Calculated properties

Compound & System & Theory & Remark & Transition-state energy for polarization switching, relative to the initial polar state [meV per formula unit] & Relative energy of the reversed state (initial state = 0, dopants not redistributed) [meV per formula unit] & c-axis spontaneous polarization, half the polarization change on switching [μC/cm2] \\
\hline
Si-substituted Pca2₁ ZrO$_{2}$, 6.25% of cation sites & (001) film at -2% biaxial strain, one quasi-random Zr30Si2O64 cell, uniform polarization reversal with oxygen crossing the cation planes, through Pbcm & DFT (LDA) & not checked against measurements & 123.6 & 1.2 & 77.8 \\